Computed values

* amorphous InGaZnO4 of low density (5.24 g/cm³), O atom (neighbours Ga at 1.87 Å (which has 4 O), Zn at 2.08 Å (4 O), Zn at 2.13 Å (4 O), In at 2.19 Å (6 O)), defect-free, quenched sample 2: r2SCAN ΔSCF (remark: not checked against measurements; a learned potential made the glass) O 1s core-level shift (CLS) from the mean O binding energy in the pristine film 0.22 eV